Q: What does harmonic transition-state theory on optB88-vdW//rev-vdW-DF2 give for Ru(C2H5)* + H* → Ru* + C2H6* on Ru(10-11) (remark: the same calculation in rev-vdW-DF2 missed its lab check on barriers; the saddle is only one stage's, and another may be higher; DFT didn't follow the whole path)?
A: The log10 of the forward reaction rate per site in s⁻¹ at unit coverages and 200 °C is 2.3, the log10 of the forward reaction rate per site in s⁻¹ at unit coverages and 300 °C is 4.2, the log10 of the forward reaction rate per site in s⁻¹ at unit coverages and 400 °C is 5.6 and the base-10 logarithm of the per-site reverse rate constant in s⁻¹ at 300 °C and unit coverages is 8.8.

Q: What does harmonic transition-state theory on optB88-vdW//rev-vdW-DF2 give for PF2* dissociation to PF* + F* at the (110) surface of molybdenum (remark: the same calculation in rev-vdW-DF2 missed its lab check on barriers)?
A: The log10 k_fwd (s⁻¹) at 200 °C is 12.3, the log10 k_fwd (s⁻¹) at 300 °C is 12.3, the log10 k_fwd (s⁻¹) at 400 °C is 12.4 and the base-10 logarithm of the per-site reverse rate constant in s⁻¹ at 300 °C and unit coverages is 0.9.

Q: What does harmonic transition-state theory on optB88-vdW//rev-vdW-DF2 give for the reaction Ti(CH3CH(CH3)O)2* → Ti(CH3CH(CH3)O)(CH3C(CH3)O)* + H* on Si-terminated C54-TiSi2(111) (remark: the same calculation in rev-vdW-DF2 missed its lab check on barriers; the barrier may be too low, as DFT didn't follow the whole path)?
A: The log10 k_fwd (s⁻¹) at 200 °C is 1.6, the log10 k_fwd (s⁻¹) at 300 °C is 3.7, the log10 k_fwd (s⁻¹) at 400 °C is 5.1 and the base-10 logarithm of the per-site reverse rate constant in s⁻¹ at 300 °C and unit coverages is 6.4.

Q: What does harmonic transition-state theory on RPBE//rev-vdW-DF2 give for HCHO* dissociation to HCO* + H* at the (111) surface of rhodium?
A: The log10 k_fwd (s⁻¹) at 200 °C is 13.0, the log10 k_fwd (s⁻¹) at 300 °C is 13.0, the log10 k_fwd (s⁻¹) at 400 °C is 13.1, the base-10 logarithm of the per-site reverse rate constant in s⁻¹ at 300 °C and unit coverages is 7.3 and the log10 of the probability of reaction per surface impingement from the gas at 300 °C is -1.9.

Q: What does harmonic transition-state theory on RPBE//rev-vdW-DF2 give for the reaction SiCH3* → CH3* + Si* on Si-terminated hexagonal MoSi2(10-11)?
A: The log10 k_fwd (s⁻¹) at 200 °C is -4.2, the log10 k_fwd (s⁻¹) at 300 °C is -1.3, the log10 k_fwd (s⁻¹) at 400 °C is 0.7 and the base-10 logarithm of the per-site reverse rate constant in s⁻¹ at 300 °C and unit coverages is 0.2.

Q: What does harmonic transition-state theory on r2SCAN+rVV10//rev-vdW-DF2 give for the surface reaction Si(CH3)(OC(CF3)(CHC(CF3)(O)))(ads) → SiOC(CF3)(CHC(CF3)(O))(ads) + CH3(ads) on Ir(111) (remark: the same calculation in rev-vdW-DF2 missed its lab check on barriers)?
A: The log10 k_fwd (s⁻¹) at 200 °C is -0.1, the log10 k_fwd (s⁻¹) at 300 °C is 2.3, the log10 k_fwd (s⁻¹) at 400 °C is 4.0 and the base-10 logarithm of the per-site reverse rate constant in s⁻¹ at 300 °C and unit coverages is 7.7.

Q: What does harmonic transition-state theory on RPBE//rev-vdW-DF2 give for SiH3CH2CHCH2(a) → CH2CHCH2(a) + SiH3(a) at the Si-terminated CoSi2(111) surface (remark: the reactant is unbound in this method, so this means little)?
A: The log10 k_fwd (s⁻¹) at 200 °C is -2.5, the log10 k_fwd (s⁻¹) at 300 °C is 0.1 and the log10 k_fwd (s⁻¹) at 400 °C is 1.9.

Task: estimate the harmonic transition-state theory on RPBE//rev-vdW-DF2 result for surface decomposition of Ta(CH3)3Cl* to Ta(CH3)3* + Cl* on the Al termination of Al3Ta(110).
Answer: log10 k_fwd (s⁻¹) at 200 °C 8.9, log10 k_fwd (s⁻¹) at 300 °C 9.6, log10 k_fwd (s⁻¹) at 400 °C 10.2 and base-10 logarithm of the per-site reverse rate constant in s⁻¹ at 300 °C and unit coverages 9.5